Computed values

CdAg2SiTe3S (space group P1, triclinic) was studied in HSE06+D3, where its mean atomic volume equals 27.6 Å^3/atom.
iron cobalt boride (Fe2CoB2) (space group P4/mbm, tetragonal) was studied in r²SCAN, where its mean atomic volume equals 8.7 Å^3/atom.